{"formula": "Pd3Fe", "sg": "R-3m", "case": "on the lattice of Ni3Fe", "measured": "unstrained Pd3Fe (Pm-3m): band gap 0 eV (a metal, no gap)", "xc": "WC", "computed bandgap [eV]": 0.00}
{"formula": "AlInN2", "sg": "R3m, no. 160", "xc": "PET-MAD-S 1.6+D3(BJ) (machine-learned potential)", "enthalpy of formation [eV atom⁻¹]": -0.80}
{"formula": "C5Si7", "sg": "P3m1, no. 156", "xc": "PET-OMAD-S (machine-learned potential)", "mean atomic volume [Å^3/atom]": 11.6}
{"formula": "Rh3Cr2Sb", "sg": "P-3m1, no. 164", "xc": "PBE", "enthalpy of formation [eV atom⁻¹]": -0.09}
{"formula": "zinc-blende ZnS", "sg": "F-43m", "case": "+1% biaxial strain in the (001) plane", "xc": "CHGNet 0.3.0 (machine-learned potential)", "E_strained − E_unstrained [meV per atom]": 0.757, "average of the two in-plane principal stresses (tension taken as positive) [GPa]": 0.715}
{"formula": "MoEu3C7", "sg": "Cmcm, no. 63", "xc": "PBE+U", "mean atomic volume [Å^3/atom]": 15.3}
{"formula": "Sn2PbBaO6", "sg": "P4/mmm, no. 123", "case": "+1% uniaxial strain along [001]", "xc": "PBEsol", "electron band mass [m_0]": 0.22}
{"formula": "SnSi5Ge6", "sg": "C2, no. 5", "case": "+2% biaxial strain in the (010) plane, other dimensions held", "xc": "GFN1-xTB (tight binding)", "remark": "without LO-TO splitting", "highest Γ-point phonon frequency [cm-1]": 316}
{"formula": "GeBi2Te4", "case": "isolated sheet, +3% biaxial strain in its plane", "xc": "PBEsol", "remark": "doubtful", "electron affinity (EA) [eV]": 5.42}
{"formula": "AlInPAs", "sg": "P3m1, no. 156", "case": "-1% biaxial strain in the (0001) plane", "xc": "GFN1-xTB (tight binding)", "remark": "without LO-TO splitting", "highest Γ-point phonon frequency [cm-1]": 415}
{"formula": "Sn2C3", "sg": "R3m, no. 160", "xc": "r2SCAN", "average DOS within approximately ±0.2 eV of the Fermi level [states/eV per atom]": 0.191}
{"formula": "NaKGeF6", "sg": "F-43m, no. 216", "xc": "GW (G0W0 from PBE)", "computed Eg^dir [eV]": 10.36}
{"formula": "ZrMg4N4", "sg": "P-43m, no. 215", "case": "+0.5% biaxial strain in the (001) plane", "xc": "PET-OMAD-S (machine-learned potential)", "mean atomic volume [Å^3/atom]": 13.3}
{"formula": "Pd2CoSi6", "sg": "I4/mmm, no. 139", "case": "on the lattice of CoNi2Si6", "xc": "LDA (VWN)", "average DOS within approximately ±0.2 eV of the Fermi level [states/eV per atom]": 0.113}
{"formula": "Mo3WO12", "sg": "Pm, no. 6", "case": "+2.4% biaxial strain in the (001) plane", "xc": "rVV10", "computed bandgap [eV]": 1.79}
{"formula": "PbSb2O6", "sg": "P-31m, no. 162", "case": "+0.8% biaxial strain in the (10-10) plane", "xc": "r2SCAN", "hole eff. mass (directional harmonic avg.) [m_0]": 0.683, "E_strained − E_unstrained [meV per atom]": 0.967, "average of the two in-plane principal stresses (tension taken as positive) [GPa]": 1.317}
{"formula": "Co2Ti", "sg": "Fd-3m, no. 227", "case": "on the lattice of ZrCo2", "xc": "PBEsol", "average DOS within approximately ±0.2 eV of the Fermi level [states/eV per atom]": 1.399, "degree of spin polarisation around EF [%]": -39.54, "largest local magnetic moment (spin contribution) [μ_B]": 0.948}
{"formula": "Fe4Mn3BaO12", "sg": "C2/m, no. 12", "xc": "r2SCAN", "net spin moment [μB per atom]": 0.18}
{"formula": "HfZrAs3Se", "sg": "P4mm", "xc": "PET-OMat-S (machine-learned potential)", "remark": "without LO-TO splitting", "highest Γ-point phonon frequency [cm-1]": 221}
{"formula": "B2 CoHf", "sg": "Pm-3m, no. 221", "case": "at 12 GPa", "xc": "PBE", "remark": "not the ground state", "average vF [10⁵ m/s]": 4.243, "degree of spin polarisation around EF [%]": -11.43}
{"formula": "CaMn2SbBi", "sg": "P3m1, no. 156", "xc": "optB88-vdW", "remark": "doubtful", "average DOS within approximately ±0.2 eV of the Fermi level [states/eV per atom]": 0.320}
{"formula": "NbRuO4", "sg": "Cmmm, no. 65", "case": "+2.25% shear strain between [100] and [001]", "xc": "PBE", "average DOS within approximately ±0.2 eV of the Fermi level [states/eV per atom]": 0.570, "degree of spin polarisation around EF [%]": -44.55, "largest local magnetic moment (spin contribution) [μ_B]": 0.801, "E_strained − E_unstrained [meV per atom]": 1.959, "shear stress [GPa]": 2.433}
{"formula": "BeIBr", "sg": "Ima2, no. 46", "xc": "PBE+D3(BJ)", "remark": "without LO-TO splitting", "highest Γ-point phonon frequency [cm-1]": 547}
{"formula": "Ti2ZrHfO8", "sg": "Pmmm, no. 47", "case": "+1% biaxial strain in the (001) plane", "xc": "PBE", "mean atomic volume [Å^3/atom]": 12.1}
{"formula": "TiSnBa2O6", "sg": "Fm-3m, no. 225", "xc": "PBEsol", "remark": "doubtful: it includes the strain energy of another functional's geometry", "relative total energy (Amm2 phase taken as zero) [meV per atom]": -8.76}
{"formula": "VS2", "case": "isolated sheet, -2.4% biaxial strain in its plane", "xc": "r2SCAN", "remark": "doubtful", "work function Φ [eV]": 5.45}
{"formula": "Cd5Pd5Sr2", "sg": "P-6m2, no. 187", "xc": "PBE", "a [Å]": 5.749, "lattice constant c [Å]": 9.252, "density [g cm⁻³]": 7.960, "average nearest-neighbour interatomic distance [Å]": 2.884, "minimum distance from Pd to its nearest neighbors [Å]": 2.764, "distance from palladium to the furthest atom in its first coordination sphere [Å]": 2.955}
{"formula": "Cu8PdMg3", "sg": "P-4m2, no. 115", "case": "+6.75% shear strain between [100] and [001]", "xc": "EAM (force field)", "E_strained − E_unstrained [meV per atom]": 9.462, "shear stress [GPa]": 3.030}
{"formula": "TiNbMoSi6", "sg": "P2", "case": "+2.4% biaxial strain in the (001) plane, other dimensions held", "xc": "PET-OMAD-S (machine-learned potential)", "E_strained − E_unstrained [meV per atom]": 19.92, "average of the two in-plane principal stresses (tension taken as positive) [GPa]": 9.122}
{"formula": "SrCd2As2", "sg": "P-3m1", "case": "-1.2% biaxial strain in the (0001) plane", "xc": "HSE06@PBE", "computed Eg^dir [eV]": 0.950}
{"formula": "PbMgN2", "sg": "R-3m, no. 166", "xc": "PET-OMat-S+D3(BJ) (machine-learned potential)", "incompressibility [GPa]": 139}
{"formula": "InSe", "case": "isolated sheet", "xc": "HSE06@PBE", "electron affinity (EA) [eV]": 4.34}